{"compound": "CaNa2Br4", "space_group": "I4/mmm, No. 139", "method": "rMS-RPBEl", "E_f [eV atom⁻¹]": -1.7}